DFT results

crystal, symmetry, case, theory, remark, "E_b(solute–vacancy), with E_b > 0 for attraction [eV]"
Ti₂N, P4₂/mnm, "vacancy-mediated migration of Ir, on Ti's site, paired with a vacancy of Ti", RPBE on r2SCAN geometries, not checked against measurements, 0.54
AlV₂C, P6₃/mmc, "vacancy-mediated migration of Mn, on Al's site, paired with a vacancy of Al", RPBE on r2SCAN geometries, not checked against measurements, -0.06
Nb₂N, P3̄1m, "vacancy-mediated migration of Rh, on Nb's site, paired with a vacancy of Nb", PBEsol on r2SCAN geometries, not checked against measurements, 0.52
RuSi, Pm3̄m, "vacancy-mediated migration of Fe, on Ru's site, paired with a vacancy of Ru", PBEsol on r2SCAN geometries, not checked against measurements, 0.13